DFT results

formula  space group  system  method  remark  result
Sc2AlN3  Cmc21  Pb substituting for Al, 1 in 6  PBEsol  -  total spin magnetic moment of the cell 0.923 Bohr magnetons; largest atomic spin magnetic moment 0.190 Bohr magnetons
rutile (titanium(IV) oxide)  -  nitrogen atom occupying an oxygen lattice site, on 1 of 16 sublattice sites  PBE  -  total spin magnetic moment of the cell 1 Bohr magnetons; largest atomic spin magnetic moment 0.800 Bohr magnetons
ordered Si0.5Ge0.5  P-3m1  neutral germanium vacancy (next to 1 Ge and 3 Si), 32-atom simulation cell, -1.2% equibiaxial strain parallel to (0001)  PBEsol  doubtful  total spin magnetic moment of the cell 0.307 Bohr magnetons; largest atomic spin magnetic moment 0.014 Bohr magnetons
Al4TaNb3O16  Immm  neutral Al vacancy (site 2 of 2), 24-atom cell  LDA  doubtful: the moment doesn't fit the electron count, so bands are partly filled on this k-mesh  total spin magnetic moment of the cell 2.563 Bohr magnetons; largest atomic spin magnetic moment 0.432 Bohr magnetons
ordered Sn0.25Ge0.25Si0.5O2  Cmmm  neutral silicon vacancy, simulation box of 24 atoms  PBE  -  total spin magnetic moment of the cell 3.969 Bohr magnetons; largest atomic spin magnetic moment 0.503 Bohr magnetons
willemite-II trisilicon tetranitride  -  carbon atom occupying a nitrogen lattice site, on 1 of 16 sublattice sites  AM05  -  total spin magnetic moment of the cell 0.999 Bohr magnetons; largest atomic spin magnetic moment 0.337 Bohr magnetons
GeSi11  Cm  neutral Si vacancy (site 3 of 11), 36-atom cell  PBE0  -  total spin magnetic moment of the cell 0.000 Bohr magnetons; largest atomic spin magnetic moment 0.001 Bohr magnetons
rhombohedral BiAlO3  R3c  Sn substituting for Bi, 1 in 8  PBEsol  -  total spin magnetic moment of the cell 0.998 Bohr magnetons; largest atomic spin magnetic moment 0.344 Bohr magnetons
ordered Hf0.25Zr0.75O2  P-4m2  nitrogen atom occupying an oxygen lattice site (site 2 of 4), dopant: N, 12.5%  PBEsol  -  total spin magnetic moment of the cell 1 Bohr magnetons; largest atomic spin magnetic moment 0.510 Bohr magnetons
cubic dirubidium sulfide  -  iodine atom occupying a sulfur lattice site, dopant: I, 25%  PBE  doubtful  total spin magnetic moment of the cell 0.481 Bohr magnetons; largest atomic spin magnetic moment 0.013 Bohr magnetons
ZrO2  P-3m1  N substituting for O, 16.7% N  AM05  -  total spin magnetic moment of the cell 1 Bohr magnetons; largest atomic spin magnetic moment 0.611 Bohr magnetons
orthorhombic strontium hafnium oxide  Pnma  scandium atom occupying a hafnium lattice site, on 1 of 8 sublattice sites  r²SCAN  -  total spin magnetic moment of the cell 0.996 Bohr magnetons; largest atomic spin magnetic moment 0.093 Bohr magnetons
ordered Na0.5Li0.5TaO3  R3  tungsten atom occupying a tantalum lattice site (site 2 of 2), on 1 of 8 sublattice sites  HSE06  doubtful  total spin magnetic moment of the cell 0.500 Bohr magnetons; largest atomic spin magnetic moment 0.257 Bohr magnetons
lanthanum strontium aluminate  I4mm  nitrogen atom occupying an oxygen lattice site (site 2 of 3), on 1 of 20 sublattice sites  vdW-DF-C09  -  total spin magnetic moment of the cell 1 Bohr magnetons; largest atomic spin magnetic moment 0.780 Bohr magnetons
ordered Mg0.25Cd0.5Zn0.25S  P3m1  neutral zinc vacancy, simulation box of 32 atoms  PBEsol  doubtful: the moment doesn't fit the electron count, so bands are partly filled on this k-mesh  total spin magnetic moment of the cell 1.609 Bohr magnetons; largest atomic spin magnetic moment 0.241 Bohr magnetons
rock-salt KCl  Fm-3m  neutral K interstitial, 32-atom cell  PBEsol  doubtful: the moment doesn't fit the electron count, so bands are partly filled on this k-mesh  total spin magnetic moment of the cell 0.732 Bohr magnetons; largest atomic spin magnetic moment 0.005 Bohr magnetons
Si9Ge3N16  P1  neutral N vacancy (site 6 of 16), 28-atom cell  PBEsol  doubtful  total spin magnetic moment of the cell 0.500 Bohr magnetons; largest atomic spin magnetic moment 0.080 Bohr magnetons
GeSi5  P-3m1  Bi substituting for Ge, 1 in 8  LDA  doubtful  total spin magnetic moment of the cell 0.149 Bohr magnetons; largest atomic spin magnetic moment 0.014 Bohr magnetons
barium strontium titanium oxide BaSr2Ti3O9  P-3m1  neutral titanium vacancy (site 1 of 2), simulation box of 30 atoms  PBEsol  -  total spin magnetic moment of the cell 3.999 Bohr magnetons; largest atomic spin magnetic moment 0.529 Bohr magnetons
FePCl  Pmn21  neutral Cl vacancy, 24-atom cell  PBE  doubtful: the moment doesn't fit the electron count, so bands are partly filled on this k-mesh  total spin magnetic moment of the cell 0.857 Bohr magnetons; largest atomic spin magnetic moment 0.403 Bohr magnetons
ordered W0.75Mo0.25O3  P4  neutral oxygen vacancy (site 4 of 6), simulation box of 32 atoms  PBEsol  doubtful  total spin magnetic moment of the cell 0.223 Bohr magnetons; largest atomic spin magnetic moment 0.059 Bohr magnetons
Ga2Al2SnO8  C2/m  neutral Ga vacancy, 39-atom cell  BLYP+D3(BJ)  -  total spin magnetic moment of the cell 3 Bohr magnetons; largest atomic spin magnetic moment 0.850 Bohr magnetons
indium gallium aluminum nitride InGa3Al2N6  P3m1  carbon atom occupying a nitrogen lattice site (next to 1 Ga and 3 In), dopant: C, 16.7%  HSEsol  doubtful  total spin magnetic moment of the cell 0.120 Bohr magnetons; largest atomic spin magnetic moment 0.068 Bohr magnetons
ordered Ga0.5Al0.5As  Cm  neutral gallium vacancy (site 2 of 3), simulation box of 36 atoms  LDA  doubtful: the moment doesn't fit the electron count, so bands are partly filled on this k-mesh  total spin magnetic moment of the cell 0.862 Bohr magnetons; largest atomic spin magnetic moment 0.105 Bohr magnetons
magnesium zirconium oxide Mg2ZrO4  Imma  neutral zirconium vacancy, simulation box of 28 atoms  r²SCAN  -  total spin magnetic moment of the cell 4 Bohr magnetons; largest atomic spin magnetic moment 0.691 Bohr magnetons
zinc silicon nitride  R3m  boron atom occupying a silicon lattice site, dopant: B, 25%  PBEsol  doubtful  total spin magnetic moment of the cell 0.168 Bohr magnetons; largest atomic spin magnetic moment 0.039 Bohr magnetons
rhombohedral tetraaluminium tricarbide  -  germanium atom occupying an aluminum lattice site (site 1 of 2), on 1 of 16 sublattice sites  revPBE  doubtful  total spin magnetic moment of the cell 0.080 Bohr magnetons; largest atomic spin magnetic moment 0.002 Bohr magnetons
BiSb3Se2Te4  Cm  neutral antimony vacancy (site 1 of 3), simulation box of 30 atoms  PBE+D3(BJ)  doubtful  total spin magnetic moment of the cell 0.032 Bohr magnetons; largest atomic spin magnetic moment 0.003 Bohr magnetons
ordered WS0.5Se1.5  P-3m1  phosphorus atom occupying a sulfur lattice site, dopant: P, 16.7%  PBE  doubtful  total spin magnetic moment of the cell 0.000 Bohr magnetons; largest atomic spin magnetic moment 0.000 Bohr magnetons
ordered Mg0.6Zn0.4O  R-3m  neutral magnesium vacancy (site 2 of 2), simulation box of 40 atoms  PBEsol  doubtful: the moment doesn't fit the electron count, so bands are partly filled on this k-mesh  total spin magnetic moment of the cell 1.656 Bohr magnetons; largest atomic spin magnetic moment 0.152 Bohr magnetons
zinc-blende AlAs  F-43m  neutral Al-on-As antisite, 32-atom cell  PBE  doubtful  total spin magnetic moment of the cell 1.99 Bohr magnetons
low cristobalite (silicon(IV) oxide)  -  neutral silicon vacancy, simulation box of 24 atoms  revPBE+D3(BJ)  -  total spin magnetic moment of the cell 4 Bohr magnetons; largest atomic spin magnetic moment 0.924 Bohr magnetons